Within r2SCAN + T-matrix and Boltzmann transport, a Cr$_{\mathrm{Ge}}$ center in zinc-blende GeSi (ordered approximant, q = -1 defect with 3 unpaired e⁻, 1E20 defects/cc, free-carrier scattering not included) (remark: this method missed its lab check on dopants that give free carriers; leaves out scattering by the defect's spin or reorientation; rough, as its electronic state depends on the k-points; the real, disordered material conducts heat much less well) is found to have a reduction of the lattice thermal conductivity at 300 K of 80 % and an added thermal resistivity at 300 K of 31 m K/kW. Within r2SCAN + T-matrix and Boltzmann transport, a Mn$_{\mathrm{Si}}$ center in 4H-silicon carbide (4H, site Si_k, q = -1, 2S = 4, n$_{def}$ = 1 × 10²⁰ cm⁻³, no phonon-carrier scattering, directional avg.) (remark: this method missed its lab check on dopants that give free carriers; the defect's scattering is probably a little low; leaves out scattering by the defect's spin or reorientation; rough, as its electronic state depends on the k-points; sensitive to a small gap between the defect's levels) is found to have a reduction of the lattice thermal conductivity at 300 K of 60 % and an added thermal resistivity at 300 K of 3.6 m K/kW. A Pt$_{\mathrm{Zn}}$ center in zinc oxide (neutral, 2 unpaired electrons, off-centre Pt, 1×10²⁰ cm⁻³ defects, direction-averaged) was studied in r2SCAN + T-matrix and Boltzmann transport (remark: this method missed its lab check; leaves out scattering by the defect's spin or reorientation; rough, as an atom is too loosely held to be harmonic), where its reduction of the lattice thermal conductivity at 300 K equals 52 % and its added thermal resistivity at 300 K equals 22 m K/kW.